First-principles data

(010) orthorhombic LiMg₂Fe₃O₄(BO₃)₂ surface (Pbam, no. 55) by r2SCAN+U → surface energy 1.7 J/m2